Simulation summary

aqueous-phase scission of the Si-O linkage by HCl in the Si(CH<sub>3</sub>)(OH)<sub>2</sub>-OSiH<sub>3</sub> cluster representing a low-κ SiCOH dielectric, 3 further explicit waters, etchant at 1 mol/L, its parts already together, associative path
functional: ωB97M-V/SMD//B3LYP-D4
remark: this method missed its lab check; the change with temperature is unreliable
Gibbs free energy barrier at 80 °C (largest rise from the reactants or any preceding minimum): 93.0 kJ/mol
log10 k (Eyring, per bond, k in s⁻¹, 80 °C, 1 M preassociated etchant): -0.9

asymmetric 33.6° grain boundary (-2 -13 5)/(-3 -3 2) (Σ33) in fcc Ag
functional: r2SCAN meta-GGA
remark: not checked against measurements; sensitive to the k-points
grain-boundary energy γ<sub>GB</sub>: 0.6 J m⁻²

wurtzite AlN (space group P6<sub>3</sub>mc), H<sub>i</sub> center, in the lowest form on its migration path
functional: GGA-PBEsol
remark: a rival form or path lies close; not checked against measurements
relaxation volume (charge state +1, electron reservoir at the VBM): 5.6 Å³
relaxation volume in charge state +1 with the Fermi level at the conduction band minimum: 12.2 Å³

α-cristobalite SiO2(101) with 4.9 single silanols per nm², reaction O-HfCl3* + N2H4 → O-HfCl2(NHNH2)* + HCl (co-reactant's ligand exchange; following O-H* + HfCl4 → O-HfCl3* + HCl; the grafted Hf is bonded to one O and one OH of the surface), 1.63 nm² cell
functional: r²SCAN+rVV10
remark: the saddle may be that of another motion
zero-point energy correction to the activation energy from the adsorbed state: -0.17 eV
ΔE<sub>ZPE</sub> of the TS with respect to the separated reactants: -0.07 eV

Ag at the fcc Cu Σ9 (114)[1-10] symmetric tilt GB, substituting for Cu 1.0 Å from the boundary plane, one solute atom per 1.08 nm²
functional: r2SCAN meta-GGA
remark: this method missed its lab check
solute binding energy relative to a substitutional site in bulk Cu, negative if bound: -0.08 eV

wz-GaN:Li,Nb with 4.17% Li and 4.17% Nb as percentages of all cation sites, stress-free, one quasi-random Ga44Li2Nb2N48 cell
functional: r²SCAN+rVV10
effective coordination number (ECN) of N: 4.0
average bond length l<sub>av</sub> of N: 1.948 Å

electron-attachment-induced cleavage of vapor-phase CoF(CO) into neutral Co(CO) and the atomic fluorine anion
functional: r²SCAN-D4//ωB97X-D3(BJ)
remark: not checked against measurements
thermochemical threshold E<sub>th</sub>(0 K): 2.29 eV

TiO<sub>2</sub> in the rutile structure with Ti partially replaced by Al and Ta (1 and 1, respectively, in 8 formula units), lowest arrangement found, (001) film at +2% biaxial strain, space group Cm, the ideal rutile cell's axes a ≤ b, single domain at 0 K and fixed strain
functional: DFT-LDA
remark: the same calculation in r2SCAN+rVV10 missed its lab check; the cell is polar, so this may be a frozen ferroelectric's response; undoped rutile TiO2 comes out much too soft
effective out-of-plane k value over ±1 MV/cm: 98.8
electric-field-induced polarisation at 1 MV/cm along the stiffer of the two film-normal directions: 8.57 μC/cm2
out-of-plane energy storage density at 1 MV/cm (stiffer polarity): 4.24 J/cm³